DFT results

T-phase (P42/nmc) ZrO2 (110) film with 2 layers of metal ions and vacuum on both sides, indexed with a = 3.6 Å, b = 3.6 Å, c = 5.2 Å, slab cell relaxed in plane at fixed symmetry, per-area values normalized to the as-cut area, no adsorbates / HSE06 on r2SCAN+rVV10 geometries (remark: not checked against measurements; the film left that phase as it relaxed, and what it became depends on the search; the k-mesh can miss a band edge) / ionisation energy (mean of both faces): 6.75 eV / electron affinity (mean of both faces): 3.67 eV / calculated band gap (counting any surface states): 3.1 eV
Pbcn Hf0.5Zr0.5O2 (101) slab in vacuum (5 cation layers), indexing cell: 4.9 × 5.7 × 5.2 Å, cation order: alternating Hf/Zr planes, adsorbates: none / r2SCAN+rVV10 (remark: the same calculation in HSE06 missed its lab check; it may have no barrier to the lower form; only metastable; the k-mesh can miss a band edge) / ionisation energy (from the bulk band edge, face with the higher vacuum level): 6.91 eV / ionisation energy (from the bulk band edge, face with the lower vacuum level): 6.54 eV
freestanding (111)-oriented film of cubic HfO2 (P-43m, 4 cation layers thick), adsorbate-free, no symmetry breaking allowed / HSE06 on r2SCAN+rVV10 geometries (remark: not checked against measurements; keeps its phase only while its symmetry is held; the k-mesh can miss a band edge) / ionisation energy (face with the higher vacuum level): 7.77 eV / ionisation energy (face with the lower vacuum level): 7.72 eV / electron affinity (face with the higher vacuum level): 2.15 eV / electron affinity (face with the lower vacuum level): 2.11 eV / calculated band gap (counting any surface states): 5.6 eV
free-standing (110) film of 16 cation layers cut from zinc blende (F-43m) GaN, indexed with a = 4.5 Å, b = 4.5 Å, c = 4.5 Å, no adsorbates / one-shot HSE06 on r2SCAN+rVV10 orbitals and geometries (remark: not checked against measurements; the k-mesh can miss a band edge) / ionisation energy (mean of both faces): 6.55 eV / electron affinity (mean of both faces): 3.76 eV / calculated band gap (counting any surface states): 2.8 eV
T-phase (P42/nmc) ZrO2 (101) film with 6 layers of metal ions and vacuum on both sides, indexed on a 3.6 × 3.6 × 5.2 Å cell, bare, doped with 1 Ti for Zr per 45 Å² cell, dopants in the middle layers / r2SCAN+rVV10 (remark: not checked against measurements; the k-mesh can miss a band edge) / ionisation energy (face with the higher vacuum level): 7.14 eV / ionisation energy (face with the lower vacuum level): 7.11 eV / electron affinity (face with the higher vacuum level): 3.60 eV / electron affinity (face with the lower vacuum level): 3.58 eV / calculated band gap (counting any surface states): 3.5 eV